Q: What does DFT-r2SCAN give for Si: silicon with 3 Au added and 1 Si removed, in charge state −1, structure 9d04c4?
A: The energy from the start is -0.53 eV.